r²SCAN predicts that vanadium (V, which isn't a vacancy) on Si's site in 4H-SiC (space group P63mc) (on the quasi-cubic site of Si, net spin 1 μB at charge 0 and 2 μB at charge -1) (remark: such values missed their lab check) has an emission width at 0 K (electron capture at charge 0) of 0.40 eV and an emission width at 0 K (hole capture at charge -1) of 0.41 eV.

B3LYP-D4/C-PCM gives the aqueous cleavage of the Ge-F bond of Ge(OH)3-F by H2O2 (keeping its O-O bond) (associative attack at 1 molar etchant, with 3 more water molecules included explicitly) (remark: this method missed its lab check) a Gibbs energy rise at 25 °C (between the two points that set ωB97M-V's barrier) of 42.6 kJ/mol.

PBE0-D3(BJ)//ωB97X-D3(BJ) gives the gas-phase dissociative ionization e⁻ + RhFCl → RhCl + F⁺ + 2 e⁻ (remark: not checked against measurements) a thermochemical threshold energy at 0 K of 21.38 eV.

scalar-relativistic ωB97M-V gives an isolated neutral Cu–La atom pair (lowest electronic state found, relative to the separated-atom limit) (remark: not checked against measurements) an interaction energy (1.3 Å apart) of 38.00 eV, an interaction energy (1.4 Å apart) of 24.02 eV, an interaction energy (1.5 Å apart) of 14.98 eV, an interaction energy (1.6 Å apart) of 9.146 eV, an interaction energy (1.8 Å apart) of 2.965 eV and an interaction energy (2 Å apart) of 0.377 eV.

r2SCAN-D4//PBE0-D3(BJ) gives the gas-phase reaction Mo2O4Br4 → 2 MoO2Br2 (remark: not checked against measurements) a dissociation enthalpy at 298 K of 23.5 kJ/mol.

r2SCAN+rVV10 predicts that Ca-Hf co-doped wurtzite GaN with 12.5% Ca and 12.5% Hf on the cation sites (cell and ions relaxed to zero stress, single Ga36Ca6Hf6N48 SQS cell) has a volume per cation site of 24.89 Å³, a c/a ratio of 1.585 and a mean internal parameter u of 0.3843.

GGA-PBEsol gives perovskite SrTiO3 with 1 Y for Ti and 1 interstitial H in 8 formula units (lowest arrangement found, stress-free, space group P1, pseudocubic axes a ≤ b ≤ c) (remark: not checked against measurements; the cell is polar, so this may be a frozen ferroelectric's response; omits the quantum motion that keeps real SrTiO3 non-polar; includes local shifts around the defects) an ionic polarization from formal charges of 23.3 μC/cm².

PBEsol + Boltzmann transport gives bcc Mo(211) with one adsorbed Mo atom per cell (cell cross-section parallel to the surface: 146 Å²) (remark: the same calculation in r2SCAN missed its lab check) a diffuseness 1 - p of electron scattering (share of drift momentum lost, 0 if specular) of 0.634, an added resistivity times thickness per surface of a thick film (averaged over current directions) of 7.07 μΩ cm nm, an added resistivity times thickness per surface of a thick film (current along [1-1-1]) of 6.35 μΩ cm nm, an added resistivity times thickness per surface of a thick film (current along [01-1]) of 7.79 μΩ cm nm, a diffuse-scattering cross-section per defect of 30.2 Å² and a rise in resistivity times thickness over the clean surface's, scaled to one defect per nm² of 3.37 μΩ cm nm.

transition-state theory on optB88-vdW//r2SCAN+rVV10 predicts that the reaction Ru(EtCp)2 → C14H17Ru* + H* (by C-H scission; Ru(EtCp)2 = bis(ethylcyclopentadienyl)ruthenium) at a full inhibitor layer of aniline (bound by aniline → C6H6N* + ½ H2; 2.0 per nm²), less one molecule per cell, on bare W(110) (1.48 nm² cell, gas at 10 Pa) (remark: not checked against measurements; with estimated vibrations) has a log10 of the net rate per site in s⁻¹, ignoring competing reactions (150 °C) of 4.2, a log10 of the net rate per site in s⁻¹, ignoring competing reactions (250 °C) of 4.1 and a log10 of the net rate per site in s⁻¹, ignoring competing reactions (350 °C) of 4.1.

r2SCAN-D4//PBE0-D3(BJ) gives the gas-phase reaction SiI3CH3 → SiI2CH3 + I a reaction enthalpy at 298 K of 277.7 kJ/mol.

PBE0-D3(BJ)//ωB97X-D3(BJ) gives the gas-phase electron–HN3 collision process yielding the N2H⁺ fragment ion, a neutral N atom and 2 free electrons (parent molecule: hydrazoic acid) a thermochemical threshold energy at 0 K of 13.05 eV.

scalar-relativistic LDA predicts that an isolated pair of neutral Sc and Ti atoms (lowest electronic state found, classical scattering by the repulsive part of the potential, by centre-of-mass energy) (remark: not checked against measurements) has a momentum-transfer cross section (at 100 eV) of 3.13 Å², a momentum-transfer cross section (at 300 eV) of 1.86 Å², a momentum-transfer cross section (at 1000 eV) of 0.962 Å² and a momentum-transfer cross section (at 3000 eV) of 0.450 Å².